Computed values

BeCdZn2Te4 (space group P-4m2); PBE0; theoretical band gap E_g: 2.97 eV
hexagonal molybdenum ditelluride, pressure: 1 GPa; r²SCAN+rVV10; theoretical band gap E_g: 0.79 eV; vs observed: MoTe2 (P63/mmc) at ambient pressure: band gap 1.0 eV (indirect, bulk)
monoclinic Ga3AlSbAs3 (space group No. 6); B1WC; theoretical band gap E_g: 0.96 eV
Re2MoS5Te (space group P3m1); HISS; theoretical band gap E_g: 0.00 eV
cubic NbTaSc6O2 (space group No. 225); r²SCAN+rVV10; theoretical band gap E_g: 0.00 eV
tetragonal AlAu5Hf (space group No. 123); LDA; theoretical band gap E_g: 0.00 eV
LaAl2Si2 (space group P-3m1), +3% biaxial strain in the (0001) plane, other dimensions held; HISS; theoretical band gap E_g: 0.00 eV
triclinic AgCuSrGeS3Se (space group No. 1), pressure: 2 GPa; optB88-vdW; theoretical band gap E_g: 0.68 eV
cubic SnGa2In (space group No. 225); HSE06; theoretical band gap E_g: 0.00 eV
monoclinic HgTi2Cl4 (space group No. 12), pressure: 1 GPa; r2SCAN; theoretical band gap E_g: 0.32 eV
triclinic LaO2 (space group No. 2); optB88-vdW; theoretical band gap E_g: 0.00 eV
monoclinic SnZnNa2STe3 (space group No. 8); HSE06 (remark: doubtful); theoretical band gap E_g: 0.89 eV
orthorhombic PtSi2 (space group No. 58); HSE06; theoretical band gap E_g: 0.00 eV
CrB-type scandium monosilicide, pressure: 2.5 GPa; HSE06; theoretical band gap E_g: 0.00 eV; vs observed: ScSi (Cmcm) at ambient pressure: band gap 0 eV (metallic, no gap)
monoclinic Ga2AlLa3Sr3Si3 (space group No. 5); HSEsol; theoretical band gap E_g: 0.00 eV
orthorhombic AuCd3Ba2Ge4 (space group No. 21); LDA; theoretical band gap E_g: 0.00 eV
Sc2O2S (space group P-3m1); HSE06; theoretical band gap E_g: 3.25 eV
Ti2RhPtGe2 (space group P-6m2); rev-vdW-DF2; theoretical band gap E_g: 0.00 eV
Ra4SrO5 (space group I4/m), on the lattice of Ba4SrO5; PBEsol; theoretical band gap E_g: 1.74 eV
cubic gallium niobate (space group No. 216); MS2; theoretical band gap E_g: 5.38 eV
WMo3S8 (space group P-6m2), +2.25% shear strain between [1-100] and [0001]; HSE06+D3(BJ); theoretical band gap E_g: 1.21 eV
rhombohedral zinc silicon arsenide (space group No. 160), ε_biax = -1% in the (11-20) plane; SCAN; theoretical band gap E_g: 0.00 eV; vs observed: unstrained ZnSiAs2 (chalcopyrite, I-42d): band gap 1.7 eV (300 K, direct)
monoclinic Bi2RbNaS4 (space group No. 5); HSE06; theoretical band gap E_g: 2.21 eV
Sr2PtZn (space group R3m); OFR2; theoretical band gap E_g: 0.00 eV